Simulation summary

ωB97M-V//ωB97X-D3(BJ) predicts that gaseous HfCl2(OCH2CF3) (name: dichloro(2,2,2-trifluoroethoxo)hafnium) (remark: not checked against measurements) has an adiabatic ionisation energy to the rearranged cation of 6.64 eV. r2SCAN-D4//ωB97X-D3(BJ) gives gaseous Ga(CF3) (name: (trifluoromethyl)gallium) (remark: this method's mean absolute error is over its lab check's limit) a first vertical ionization energy of 8.94 eV. optB88-vdW on rev-vdW-DF2 geometries predicts that an ordered monolayer of the thiol C11H22S (R-SH → RS* + H*, R = undec-10-enyl, H* on a surface anion) on bare (-111)-oriented monoclinic HfO$_{2}$ surface (2.29 molecules per nm², 1 per cell) (remark: this kind of calculation missed its lab check; such changes were mostly too negative) has a work function shift ΔΦ on coating (vacuum-level step, excluding band bending) of -0.74 eV. PBE0-D3(BJ)//ωB97X-D3(BJ) gives the gas-phase ion-pair formation e⁻ + GeF4(PMe3) → GeF4⁻ + PMe3⁺ + e⁻ (remark: not checked against measurements) a 0 K thermochemical threshold energy of 7.03 eV. rev-vdW-DF2 predicts that the band of the O-H stretch of OH bonded to Si (2 modes per cell) at the reacting site before the step O-H* + Hf(NEtMe)4 → O-Hf(NEtMe)3* + HNEtMe on amorphous SiO$_{2}$ surface with 4.1 OH groups per nm² (1.5 nm² cell) (remark: not checked against measurements; one small patch, and a learned potential made the glass) has an IR band intensity per simulation cell (electric field along the surface normal) of 60 km/mol. r2SCAN with a full core hole predicts that an O atom (neighbours Ga at 1.88 Å (which has 4 O), Zn at 2.00 Å (3 O), Zn at 2.10 Å (4 O), In at 2.18 Å (5 O); 2.97 Å from the defect) at an O vacancy (charge +2; the missing O was bonded to 1 In, 1 Ga and 2 Zn; nearest metals Zn at 2.2 Å, In at 2.5 Å, Ga at 2.7 Å, Zn at 3.0 Å and In at 3.5 Å) in amorphous InGaZnO4 (cooled at 3 K/ps) (1 eV broadening, energy scale calibrated to ZnO's measured peak) (remark: such values missed their lab check; a learned potential made the glass; includes a lasting rearrangement of the glass) has an O K-edge NEXAFS peak position (5th of 5) of 545.5 eV. r2SCAN+rVV10 predicts that magnesium- and tantalum-doped TiO$_{2}$ anatase (2 Mg and 4 Ta in place of titanium in 12 formula units) (lowest arrangement found, stress-free, space group P-1) (remark: not checked against measurements) has a relative contribution of O orbitals to the VB edge of 0.97, a normalized projection of the CBM onto Ti atoms of 0.80, a normalized projection of the CBM onto Ta atoms of 0.12 and a normalized projection of the CBM onto O atoms of 0.08. DFT-r2SCAN gives an O atom (bonded to 4 In; 3.90 Å from the defect) at interstitial H (charge +1; as a hydroxyl; nearest metals In at 2.6 Å, In at 2.6 Å, In at 3.0 Å, In at 3.1 Å and In at 3.2 Å) in amorphous In-Ga-Zn oxide (In:Ga:Zn = 10:1:1) (remark: such values missed their lab check; a learned potential made the glass; includes a lasting rearrangement of the glass) a ¹⁷O QCC (C_Q) of -3.85 MHz and an asymmetry parameter η of the electric field gradient tensor of 0.81. LAK ΔSCF on r2SCAN geometries gives an O atom (neighbours Zn at 1.95 Å (which has 4 O), In at 2.08 Å (4 O), In at 2.20 Å (6 O), Zn at 2.22 Å (5 O); 2.69 Å from the defect) at an O vacancy holding one H (charge +1; as H on metal; the missing O was bonded to 1 In and 3 Zn; nearest metals In at 2.0 Å, Zn at 2.1 Å, Zn at 2.2 Å, Zn at 2.7 Å and Zn at 3.2 Å) in amorphous In-Ga-Zn-O (In:Ga:Zn = 3:1:1) (remark: not checked against measurements; a learned potential made the glass; without the cell's charged background, about 0.2 eV higher per unit of positive charge) an O 1s core-level binding energy shift relative to the O average in the defect-free film of 0.06 eV. ωB97M-V/SMD//B3LYP-D4 predicts that HF$_{2}$⁻-mediated Si–N bond breaking in the Si(NHSiH$_{3}$)$_{3}$-NH$_{2}$ cluster model of silicon nitride in water (3 further explicit waters, etchant at 1 mol/L, associative path) (remark: this method missed its lab check; ωB97M-V's Si-N barriers are far below those from measured etch rates) has a gas-phase ΔE$_{el}$ part of the activation Gibbs energy at 25 °C of -35.2 kJ mol⁻¹, a continuum solvation correction ΔΔG_solv to the free-energy barrier at 25 °C of -11.3 kJ mol⁻¹, a ZPE correction to the activation free energy at 25 °C of 23.1 kJ mol⁻¹, a thermal enthalpy term in the activation free energy at 25 °C of -2.3 kJ mol⁻¹ and an activation entropy term −TΔS‡ at 25 °C of 60.1 kJ mol⁻¹. r2SCAN+rVV10 gives wurtzite GaN with 33.3% Lu on the cation sublattice ((0001) film at -1% biaxial strain, one quasi-random Ga32Lu16N48 cell, single domain) a clamped-ion e33 of -0.85 C/m², an e33 (internal-strain contribution) of 2.30 C/m² and a clamped-ion elastic constant C33 of 363 GPa. RPBE gives a single Mo adatom on Ta(110) with 0.25 ML Ga substituted into the top layer (remark: the same calculation in r2SCAN+rVV10 missed its lab check on metal adatoms; the added element's arrangement is assumed) an adatom adsorption energy, E$_{ads}$ = E(slab+atom) − E(slab) − E(atom) of -4.714 eV. DFT-r2SCAN predicts that wurtzite AlN with Zn on 8.33% of the cation sites and Ta on 4.17% of the cation sites (stress-free, one quasi-random Al42Zn4Ta2N48 cell, single domain) (remark: not checked against measurements) has a stiffness matrix element C11 of 375 GPa, a stiffness matrix element C12 of 136 GPa, a stiffness matrix element C13 of 111 GPa, a stiffness matrix element C33 of 347 GPa and a stiffness matrix element C44 of 111 GPa. CCSD(T)//ωB97X-D3(BJ) gives ion-pair production in the gas phase (e + GeI$_{3}$ → GeI$_{2}$⁺ + I⁻ + e) (remark: not checked against measurements) a 0 K thermochemical threshold energy of 6.98 eV. PBE0-D3(BJ)//ωB97X-D3(BJ) predicts that the gas-phase reaction of CpNi(η³-C3H5) with AlH(CH$_{3}$)$_{2}$ to give CpNiH and Al(CH$_{2}$CHCH$_{2}$)(CH$_{3}$)$_{2}$ (remark: not checked against measurements) has a 298 K reaction enthalpy of 73.1 kJ mol⁻¹. PBEsol on r2SCAN+rVV10 geometries predicts that rutile TiO$_{2}$ with 1 Mg_Ti and 2 H_i per 8-f.u. cell (lowest arrangement found, stress-free, space group Cm, the ideal rutile cell's axes a ≤ b) (remark: not checked against measurements) has a mean Born dynamical charge of titanium in the a direction of 5.39 e, an average Born effective charge of Ti along the b axis of 5.59 e, a mean titanium Born dynamical charge along c of 6.80 e, a mean Born dynamical charge of magnesium in the a direction of 2.45 e, an average Born effective charge of Mg along the b axis of 2.34 e and a mean magnesium Born dynamical charge along c of 2.57 e.